Within DFT-r2SCAN, ZrCrSb (Pnma) is found to have a longest distance from Cr to its first shell of neighbours of 3.334 Å.

Within DFT-PBEsol, Mn16PbGe (C2/m, No. 12) is found to have an elastic Debye temperature of 500.4 K.